| Compound | Symmetry | Case | Method | Remark | Result |
|---|---|---|---|---|---|
| gas-phase dissociation SiF3(NHMe) → SiF3 + NHMe | - | - | r²SCAN-D4//ωB97X-D3(BJ) | not checked against measurements | bond dissociation energy at 0 K 4.46 eV |
| monoclinic (P21/c) ZrO2 with Gd on 6.25% and Ti on 3.12% of cation sites and compensating vacancies on 1.56% of O sites | - | 0 GPa, Zr29Gd2TiO63 quasirandom supercell, single configuration | LDA | not checked against measurements | energy relative to the polar Pca21 phase -32.9 meV per formula unit |
| amorphous Ga-Zn oxide (Ga:Zn = 1:2) | - | O vacancy (charge +1; the missing O was bonded to 1 Ga and 2 Zn; nearest metals Zn at 1.6 Å, Ga at 1.8 Å, Zn at 2.4 Å, Ga at 3.2 Å and Zn at 3.4 Å) | LAK on r²SCAN geometries | not checked against measurements; a learned potential made the glass; this form is never the stable one in HSE06 | standard deviation of the whole ESR pattern from In, Ga and H hyperfine splittings 55.1 mT; standard deviation of the whole ESR pattern from In, Ga and H hyperfine splittings (without the nucleus that adds most) 1.1 mT; participation ratio of the spin (as a share of a cell of about 160 atoms) 0.051 |
| Ge(OH)3–OGe(OH)3 + H3O⁺(aq) (Ge–O acid hydrolysis, GeO2 cluster model) | - | 1 M etchant, 3 more waters treated explicitly, associative channel | ωB97M-V/SMD//B3LYP-D4 | this method missed its lab check; probably too high, as the hydronium must stay beside the bond | Gibbs energy barrier at 25 °C (largest rise from the reactants or any minimum reached first) 54.9 kJ/mol; log10 of the Eyring rate per bond in s⁻¹ (25 °C, 1 mol/L of etchant) 3.2; log10 of the second-order Eyring rate constant per bond in L mol⁻¹ s⁻¹ (25 °C, dilute limit) 3.2 |
| alpha-ZnP2 | - | - | optB88-vdW//rev-vdW-DF2 | not checked against measurements | harmonic free energy of formation at 200 °C (from solid Zn and black phosphorus) -0.248 eV/atom; harmonic free energy of formation at 300 °C (from solid Zn and black phosphorus) -0.244 eV/atom; harmonic free energy of formation at 400 °C (from solid Zn and black phosphorus) -0.239 eV/atom |
| gas-phase reaction Li(OEt) → Li(OH) + C2H4 | - | - | transition-state theory on ωB97M-V//PBE0-D3(BJ) | not checked against measurements | log10 of the high-pressure rate constant in s⁻¹ (200 °C) -13.4; log10 of the high-pressure rate constant in s⁻¹ (300 °C) -8.7; log10 of the high-pressure rate constant in s⁻¹ (400 °C) -5.3 |
| m-HfO2 (001) slab in vacuum (P21/c, 6 cation layers) | - | per face and per 26 Å² cell: 2 O exchanged, each for 2 F | r²SCAN+rVV10 | not checked against measurements | mean bond length of F bound to 1 cation (at the surface) 1.89 Å; mean Bader charge of F bound to 1 cation (at the surface) -0.65 e; mean bond length of F bound to 2 cations (at the surface) 2.08 Å; mean Bader charge of F bound to 2 cations (at the surface) -0.73 e; mean bond length of O bound to 3 cations (at the surface) 2.08 Å; mean Bader charge of O bound to 3 cations (at the surface) -1.30 e |
| H/Si(110) (H-capped everywhere but the reacting site) | - | band of the rock of CH3 bonded to Si (mixed with the wag of SiH2 bonded to C and Si; Si-C stretch of CH3 bonded to Si; the lower in wavenumber of 2 such; one mode per cell) at the reacting site before the step SiH2CH3* → SiH* + CH4(g) (at two bonded surface atoms (Si-SiH2CH3 and Si-H)), cell area 1.3 nm² | PBEsol | not checked against measurements; rough, from few k-points | infrared intensity (per cell, summed over both in-plane directions) 16 km/mol |
| the aqueous cleavage of the Si-O bond of Si(OH)3-OSi(OH)3 (a cluster model of SiO2) by HF with H3O⁺ | - | 3 further explicit waters, etchant at 1 mol/L, its parts already together, associative path | LC-ωPBE-D3(BJ)/SMD//B3LYP-D4 | this method missed its lab check; in ωB97M-V/SMD it lies below a neighboring minimum, so is no barrier from that side | Gibbs energy of the fourth transition state relative to the separated reactants (Si-O breaks, 25 °C) 41.1 kJ/mol |
| otherwise clean Si(001)-(2×1) with a Ge top layer | - | reaction SiHCl2* → SiHCl* + Cl* (decomposition of an adsorbed fragment; the group's Cl moves to a surface Ge atom that is three or more bonds from its site, and its Si atom bonds to a surface Ge atom that is two bonds from its site) at the two atoms of one dimer (Ge-SiHCl2 and Ge-H), 2.36 nm² surface cell | transition-state theory on HSE06-D3(BJ)//r²SCAN+rVV10 | r2SCAN+rVV10 missed its lab check on barriers; a state with two lone dangling bonds may have a lower, spin-polarized form | log10 of the rate constant of crossing the barrier in s⁻¹ (400 °C) 5.7; log10 of the rate constant of crossing the barrier in s⁻¹ (600 °C) 7.2; log10 of the rate constant of crossing the barrier in s⁻¹ (800 °C) 8.2; log10 of the rate constant of crossing the barrier in s⁻¹ (1000 °C) 8.8 |
| amorphous multicomponent oxide with In, Ga and Zn cations in a mole ratio of 1:3:6 | - | 15 O atoms (those within 4 Å of the defect) at an O vacancy holding two H (charge 0; as two H on metals; the missing O was bonded to 1 In, 1 Ga and 2 Zn; nearest metals Ga at 1.8 Å, Zn at 1.8 Å, Zn at 2.5 Å, In at 2.9 Å and Zn at 3.5 Å) | r2SCAN | not checked against measurements; a learned potential made the glass; includes a lasting rearrangement of the glass | mean initial-state O 1s binding-energy shift (relative to the same atoms without the defect) -0.03 eV |
| SiCl2 on Si-terminated RhSi(011) (MnP prototype, axes b < a < c) | - | - | rev-vdW-DF2 | this method missed its lab check | adsorption energy (negative if bound) -2.71 eV; formation energy (against HCl(g), SiH4(g) and H2(g)) -2.91 eV |
| interstitial O in amorphous In-Ga oxide (In:Ga = 1:1) | - | mean over 6 sites with 1 In + 2 Ga around the defect's anion, Fermi level at the conduction band minimum, against ½O2 | HSE06 | a learned potential made the glass; not checked against measurements, and a related check on crystals missed | formation energy (charge -2) -0.57 eV |
| melt-quenched amorphous InGaZnO4 (quench rate 270 K/ps) | - | O atom (bonded to 3 In and 1 Zn; 2.99 Å from the defect) at an O vacancy holding one H (charge -1; as H on metal; the missing O was bonded to 2 In, 1 Ga and 1 Zn; nearest metals Ga at 1.8 Å, Zn at 1.9 Å, In at 2.3 Å, In at 3.5 Å and In at 3.6 Å) | LAK on r²SCAN geometries | such values missed their lab check; a learned potential made the glass; metals trap two of the electrons, and in HSE06 such forms are almost never as stable as charge +1; includes a lasting rearrangement of the glass | quadrupole coupling C_Q of ¹⁷O 3.37 MHz |
| 2 QL α-In2Se3 film (AcBbA BcCaB from bottom to top, four-coordinate sides face to face) | - | ε_biaxial = +4%, registry given bottom first, anions in caps | rev-vdW-DF2 with spin-orbit coupling | not checked against measurements | valence band maximum relative to the vacuum above (at 0.41 of the way from Γ to M) -6.598 eV; share of the valence band maximum on layer 1 from the bottom 98 %; share of the valence band maximum on layer 2 from the bottom 2 %; conduction band minimum relative to the vacuum above (at Γ) -6.246 eV; share of the conduction band minimum on layer 1 from the bottom 45 %; share of the conduction band minimum on layer 2 from the bottom 55 % |
| clean ruthenium (0001) surface | - | ordered monolayer of the phosphonic acid C12H11O3P (R-PO(OH)2 → RPO3H* + ½ H2, R = biphenyl-4-yl) | BEEF-vdW on rev-vdW-DF2 geometries | not checked against measurements; a small difference, which magnifies errors | reaction energy per added molecule (on going from 3.17 to 3.97 per nm², negative if favourable) -1.9 eV; reaction energy per added molecule (on going from 3.97 to 4.54 per nm², negative if favourable) 0.0 eV |
| Langmuir–Hinshelwood step Al(CH3)3* + MoO2Cl2* → Al(CH3)3Cl* + MoO2Cl* on Mo(110) | - | - | RPBE//rev-vdW-DF2 | this method puts whole depositions too far uphill; a pose with a barely broken bond is lower | reaction energy (each species adsorbed separately) 0.22 eV |
| low quartz (SiO2) | - | substitutional Y on the Si site, charge 0, spin 1/2, about C1 symmetry, nucleus: Si with 4 O at 1.60 to 1.67 Å, 1.67 Å from the atom with the most spin | PBEsol on HSE06 geometries | the isotropic part lacks core polarization | isotropic ²⁹Si hyperfine coupling a 34.3 MHz; axial ²⁹Si hyperfine coupling b (A∥ = a + 2b) -0.85 MHz |
| amorphous Al2O3 with 7.2 F per nm² | - | Xe atom (no bond to the surface) of reacted XeF2 (split into Xe (with no bond to the surface) and 2 × F (on Al)), coverage 0.90 per nm² | r²SCAN ΔSCF on r²SCAN+rVV10 geometries | its lab check passed, but had no case like this; one small patch, and a learned potential made the glass; the surface is metastable, as it has a lower form; other products may be lower | core-level Xe 3d5/2 binding energy (from the vacuum level of the adsorbate-free surface, calibrated to one measured line) 675.88 eV |
| beta-Si3N4 | No. 176 | native N interstitial, charge state +2, Cs symmetry | r2SCAN | - | bond length N-N (at the defect) 1.171 Å; net spin moment 1 μB |
| amorphous Ga-Zn-O with Ga:Zn = 5:1 | - | Ga atom (neighbours O at 1.81, 1.86 and 1.87 Å; H at 1.65 Å; nearest metal Ga at 2.72 Å; 1.65 Å from the defect) at an O vacancy holding one H (charge 0; as H on metal; the missing O was bonded to 2 Ga and 1 Zn; nearest metals Ga at 1.8 Å, Zn at 2.0 Å, Ga at 2.2 Å, Ga at 2.6 Å and Ga at 2.8 Å) | HSE06 on r²SCAN geometries | not checked against measurements; a learned potential made the glass; this method's Ga and In couplings were 30 to 70% too small in two measured radicals; the isotropic part lacks core polarization; this form is never the stable one in HSE06 | isotropic ⁶⁹Ga hyperfine coupling 64.7 MHz; principal ⁶⁹Ga hyperfine value (smallest in size) 50.8 MHz; principal ⁶⁹Ga hyperfine value (middle in size) 52.6 MHz; principal ⁶⁹Ga hyperfine value (largest in size) 90.7 MHz |
| gas-phase dissociative electron attachment e⁻ + BMe(NH2) → B(NH2) + CH3⁻ | - | - | PBE0-D3(BJ)//ωB97X-D3(BJ) | not checked against measurements | thermochemical threshold energy at 0 K 3.27 eV |
| amorphous In-Ga oxide (In:Ga = 3:1) | - | O atom (bonded to 2 In and 1 Ga; to 3 In and 1 Ga without the defect; 2.05 Å from the defect) at an O vacancy (charge 0; the missing O was bonded to 4 In; nearest metals In at 1.9 Å, In at 2.1 Å, In at 2.3 Å, In at 3.0 Å and Ga at 3.2 Å) | r2SCAN | not checked against measurements; a learned potential made the glass; it may ionize in a larger cell; with the core hole its sign may differ | initial-state O 1s binding-energy shift (relative to its element's mean in the defect-free film) 0.17 eV; initial-state O 1s binding-energy shift (relative to the same atom without the defect) 0.14 eV |
| V6Si5 | No. 72 | - | rev-vdW-DF2 | - | harmonic enthalpy of formation at 298 K -0.511 eV/atom |